Calculated properties

At the r2SCAN meta-GGA level, cubic perovskite SrFeO3 (Pm-3m) shows a width of the clear window above the lowest plasmon of 0.00 eV, a width of the hyperbolic range of photon energy of 0.00 eV, a chroma C* of 13, a lightness L* of 68, a redness a* of -3 and a yellowness b* of -13.